DFT results

A surface Hf atom (bonded to 6 O, and to C of the adsorbate; 1.2 Å below the adsorbate-free surface's top heavy atom) beside intact adsorbed HfCp(NMe2)3 on hydroxylated monoclinic HfO2 (001) facet with 7.6 μ-OH groups per nm² (surface coverage 0.95 nm⁻²) was studied in r2SCAN ΔSCF on r2SCAN+rVV10 geometries (remark: its lab check passed, but had no case like this; partly dissociated, with a bond stretched by over 18%; its calibration, in a metal, may not carry over; at best metastable, as a reacted form is lower; less sure for a transition metal in a compound), where its Hf 4f7/2 BE (vs. E_vac of the adsorbate-free surface, one-point calibration to experiment) equals 21.08 eV.